Computed values

* F/Si(100)-(2×1) (1 ML, one F per dimer atom), surface Si atom (bonded to 3 Si, and to Si of the adsorbate; 1.5 Å below the adsorbate-free surface's top heavy atom) beside reacted Si2H6 (split into H4Si (with no bond to the surface) and FH2Si (with F from the slab, on Si)), at a coverage of 0.85/nm²: r2SCAN+rVV10 (remark: other products may be lower) shortest Si–Si bond length 2.36 angstrom, longest Si–Si bond 2.41 angstrom, bond distance r(Si–Si) to the adsorbate 2.35 angstrom
* clean C54 TiSi2(001) surface, surface Si atom (bonded to 2 Si and 4 Ti, and to C of the adsorbate; 0.1 Å below the adsorbate-free surface's top heavy atom) beside intact adsorbed CH2, at a coverage of 0.64/nm²: r2SCAN+rVV10 (remark: the thin slab distorts; the surface is metastable, as it has a lower form) shortest Si–Si bond length 2.43 angstrom, longest Si–Si bond 2.44 angstrom, minimum Si–Ti bond length 2.57 angstrom, longest Si-Ti bond distance 2.99 angstrom, interatomic distance of the Si-C bond (substrate to adsorbate) 1.94 angstrom